Computed values

According to HSE, Cd substituting for Cu (site 2 of 2) in KCu2NbSe4 in Pm (1 in 8) has a lattice constant a of 5.857 Å, a lattice constant b of 7.888 Å, a lattice constant c of 10.15 Å, a mean distance from the doped site to its 4 nearest neighbours of 2.655 Å and a change in volume per atom of 3.230 %.
According to r²SCAN, a (10-10)-oriented trigonal SrPt2CuSi2 surface in P-3m1 (7.2 Å film) has a work function of 4.29 eV.
According to HSE, a (110)-oriented orthorhombic MoPt2Si2Ge surface in Pmc21 (9.8 Å film) has a density of states within about 0.2 eV of the Fermi level of 0.272 states/eV per atom.
According to r²SCAN, iron-site vanadium (8-fold site) in hexagonal Fe5Si3 in P63/mcm (1 in 20) (remark: doubtful) has a substitution energy of 0.10 eV.
At the r²SCAN level, a Va_Pt⁰ center (site 4 of 5) in tetragonal NbPt12Al3 in P4/mmm (32-atom cell) shows a density of states within about 0.4 eV of the Fermi level of 0.431 states/eV per atom.
According to GGA-PBEsol, tetragonal Ta4NbW in P4/mmm has a lowest optical phonon at the zone centre (negative if imaginary) of 50.17 cm⁻¹.
At the PET-OMat-S (machine-learned potential) level, a Va_K⁰ center (site 1 of 2) in monoclinic K2NaInI4 in P2/m (32-atom cell, from the pure elements) shows a defect formation energy of 2.61 eV.
According to HSE, a (100)-oriented monoclinic Sc2NiCu6 surface in C2/m (10.9 Å film) (remark: doubtful: it includes the strain energy of another functional's geometry) has a surface energy of 1.69 J/m².
According to SevenNet-0 (machine-learned potential), rhombohedral Sc3IrO in R-3c has an elastic constant C44 of 70.62 GPa, a Poisson's ratio (Hill average) of 0.262, a longitudinal speed of sound in a polycrystal of 4.991 km/s, a transverse speed of sound in a polycrystal of 2.835 km/s and an elastic Debye temperature of 377.0 K.
According to r²SCAN, a (10-10)-oriented hexagonal Sc6RuGa2 surface in P-62m (13.2 Å film) has a mean distance to the nearest neighbour of 2.758 Å, a distance between the film's outermost nuclei of 11.54 Å and a shortest distance between two atoms of 2.591 Å.
At the r²SCAN level, a (110)-oriented tetragonal MoFe4 surface in I4/m (9.0 Å film) (remark: doubtful) shows a net moment of 1.96 μB per atom.
At the r²SCAN level, a (11-20)-oriented hexagonal TaMo2C surface in P63/mmc (7.5 Å film) shows a surface energy of 2.87 J/m².